Calculated properties

RPBE run on ZrSSe, freestanding sheet finished: ionization energy = 5.89 eV
DFT-HSE06 run on ordered WS1.5Se0.5, freestanding sheet, +4% uniaxial strain along a shortest lattice vector (remark: doubtful) finished: ionization energy = 5.72 eV
DFT-PBE run on tin selenide (SnSe), freestanding sheet, +4.8% biaxial strain in its plane finished: ionization energy = 4.93 eV
PW91 run on Ge2NBr, freestanding sheet finished: ionization energy = 4.92 eV
DFT-PBE run on tungsten diselenide (WSe2), freestanding sheet finished: ionization energy = 5.10 eV
DFT-HSE06 run on Sn3Ge5S4Se4, freestanding sheet, +2% biaxial strain in its plane (remark: doubtful) finished: ionization energy = 5.10 eV
DFT-r2SCAN run on YGe2SbS5, sheet (remark: doubtful) finished: ionization energy = 5.64 eV
DFT-HSE06 run on hafnium disulfide (HfS2), freestanding sheet finished: ionization energy = 6.90 eV